DD-RSH-CAM gives interstitial Ti in zinc(II) selenide (ZnSe) (remark: a lower state may be missing; a charge may not be stable; a further charge may be stable; this method missed its lab check) a highest stable charge of 3 e.
r²SCAN predicts that a N-on-O substitution in magnesia (MgO) (charge -1, atom: Mg with 1 N at 2.05 Å and 5 O at 2.14 to 2.15 Å, 2.1 Å from the defect) has a Bader charge of Mg (ground state) of 1.66 e and a change in the Bader charge of Mg (from the perfect crystal) of -0.01 e.
PBE0-D3(BJ)/SMD//B3LYP-D4 gives the wet chemical oxidation of the Ga-As bond in GaAs (cluster model Ga(OH)$_{2}$(H$_{2}$O)-AsH$_{2}$) by aqueous H$_{2}$O$_{2}$ (2 additional explicit water molecules, 1 M etchant, stepwise oxidation, alternative to the lowest pathway found) (remark: this method missed its lab check; the metal has fewer neighbors than in many solids, so may react far more easily than its film; the metal may hold too few waters; ωB97M-V's barriers on metals are below measured ones) a Gibbs energy barrier at 25 °C (largest rise from the reactants or any minimum reached first) of 91.1 kJ/mol.
vdW-DF2 predicts that XeF$_{2}$ on TiN(111) terminated by a complete O layer in the following N positions, with H on one third of the O (coverage 1.08 per nm², reacted: split into Xe (unbound) and 2 × F (on Ti), 2 Xe-F bonds opened) (remark: not checked against measurements; an idealized termination) has a reactive adsorption energy from the gas (negative if exothermic) of -7.22 eV.
r²SCAN gives polar orthorhombic (Pca21) ZrO2 with Gd on 6.25% of the cation sites and compensating vacancies on 1.56% of the O sites (clamped to the polar phase's (111) plane at 0% biaxial strain, in its own lowest orientation, one quasi-random Zr30Gd2O63 cell) (remark: not checked against measurements) an energy relative to the polar Pca21 film of -0.3 meV per formula unit.
HSE predicts that orthorhombic Pca2_1 Hf$_{0.5}$Zr$_{0.5}$O$_{2}$ with Gd and Sc on 6.25% and 6.25% of the cation sites and compensating V_O on 3.12% of the O sites (fully relaxed (zero stress), one Hf$_{14}$Zr$_{14}$Gd$_{2}$Sc$_{2}$O$_{62}$ SQS realization, single ferroelectric domain, Voigt axes 1 ∥ long lattice vector and 3 ∥ P counted from fluorite) (remark: not checked against measurements; the polar phase is strongly distorted) has an elastic constant C11 of 304 GPa, an elastic constant C22 of 410 GPa, an elastic constant C33 of 405 GPa, an elastic constant C23 of 131 GPa, an elastic constant C13 of 92 GPa and an elastic constant C12 of 117 GPa.
r²SCAN predicts that a vacancy on As's site in gallium(III) arsenide (GaAs) (net charge +3 e) (remark: a lower structure may have been missed; this charge state may not be the stable one) has a distance from the vacant site to Ga (the 4 nearest Ga) of 2.98 Å.
HSE06-D3//r²SCAN+rVV10 predicts that BH$_{3}$ on mono-Cl-terminated Si(100)-(2×1), both dimer atoms carrying one Cl each (coverage 0.85 per nm², reacted: its B on 2 Si, inserted into a surface bond, and in the surface 1 Si-Si bond opened) (remark: not checked against measurements; counts from the monomer, though the vapour can be largely dimers; other products may be lower) has a reactive adsorption energy from the gas (negative if exothermic) of -0.57 eV.